Simulation summary

According to r2SCAN+rVV10 with HSE06 band edges, monolayer GaTe on graphite (remark: this method failed a lab check: a barrier's change between two contacts, against spectra) has an electron barrier height of 1.06 eV and a hole barrier height of 1.06 eV. According to r2SCAN+rVV10 with HSE06 band edges, I-4 InPS4(100) contacted by Fm-3m NiSi2(110) (remark: this method failed a lab check: a barrier's change between two metals on one substrate) has an electron barrier height of 1.28 eV and a hole barrier height of 2.18 eV. According to r2SCAN+rVV10 with HSE06 band edges, P42/mnm MgF2(100) contacted by Im-3m Mo(110) (remark: this method failed a lab check: a barrier's change between two metals on one substrate) has an electron barrier height of 2.79 eV and a hole barrier height of 6.84 eV. At the r2SCAN with HSE06 band edges level, Be deposited on GaP(110) (remark: this method failed a lab check: a barrier's change between two contacts on one III–V crystal; this method failed a lab check: a barrier's change between two nitrides or other such compounds on Si or Ge) shows an electron barrier height of 0.908 eV and a hole barrier height of 1.33 eV. At the r2SCAN with HSE06 band edges level, Re deposited on AlGaAs2(110) (remark: this method failed a lab check: a barrier's change between two contacts on one III–V crystal; this method failed a lab check: a barrier's change between two nitrides or other such compounds on Si or Ge) shows an electron barrier height of 0.606 eV and a hole barrier height of 1.13 eV. According to r2SCAN+rVV10 with HSE06 band edges, Fm-3m CaO(100) contacted by I4/m Ta4N5(001) (remark: this method failed a lab check: a barrier's change between two metals on one substrate) has an electron barrier height of 1.20 eV and a hole barrier height of 4.11 eV. According to r2SCAN with HSE06 band edges, PdSi on ZnTe(110) (remark: this method failed a lab check: a barrier's change between two contacts on one III–V crystal; this method failed a lab check: a barrier's change between two nitrides or other such compounds on Si or Ge) has an electron barrier height of 1.17 eV and a hole barrier height of 0.789 eV. According to r2SCAN+rVV10 with HSE06 band edges, Fm-3m CaO(100) contacted by I4/mmm NbGa3(001) (remark: this method failed a lab check: a barrier's change between two metals on one substrate) has an electron barrier height of 2.62 eV and a hole barrier height of 2.69 eV. According to r2SCAN+rVV10 with HSE06 band edges, P63mc GaN(0001)B contacted by R-3m PtCoO2(01-12), lattice match 2 (remark: this method failed a lab check: a barrier's change between two metals on one substrate) has an electron barrier height of 1.75 eV and a hole barrier height of 1.45 eV. At the r2SCAN+rVV10 with HSE06 band edges level, R-3c Al2O3(01-12) contacted by P-3m1 ZrTe2(0001), lattice match 2 (remark: this method failed a lab check: a barrier's change between two metals on one substrate) shows an electron barrier height of 5.17 eV and a hole barrier height of 3.03 eV. According to r2SCAN+rVV10 with HSE06 band edges, P-3m1 Mg3Sb2(0001) contacted by R-3m Bi(0001) (remark: this method failed a lab check: a barrier's change between two metals on one substrate) has an electron barrier height of 0.664 eV and a hole barrier height of -0.146 eV. At the r2SCAN+rVV10 with HSE06 band edges level, F-43m BAs(111)B contacted by Fm-3m Ca(111) (remark: this method failed a lab check: a barrier's change between two metals on one substrate) shows an electron barrier height of 0.496 eV and a hole barrier height of 1.26 eV. At the r2SCAN with HSE06 band edges level, Os deposited on CdSe(10-10) (remark: this method failed a lab check: a barrier's change between two contacts on one III–V crystal; this method failed a lab check: a barrier's change between two nitrides or other such compounds on Si or Ge) shows an electron barrier height of -0.451 eV and a hole barrier height of 1.87 eV. According to r2SCAN+rVV10 with HSE06 band edges, I-42d AgInS2(101) contacted by I4/mmm In(101) (remark: this method failed a lab check: a barrier's change between two metals on one substrate) has an electron barrier height of 0.169 eV and a hole barrier height of 1.28 eV. According to r2SCAN+rVV10 with HSE06 band edges, Pbam Y4C5(100) on Fm-3m KH(110) (remark: this method failed a lab check: a barrier's change between two metals on one substrate) has an electron barrier height of 1.29 eV and a hole barrier height of 3.22 eV. According to r2SCAN+rVV10 with HSE06 band edges, I4/mcm CoSn2(101) on R-3c InF3(10-14) (remark: this method failed a lab check: a barrier's change between two metals on one substrate) has an electron barrier height of 1.33 eV and a hole barrier height of 5.11 eV.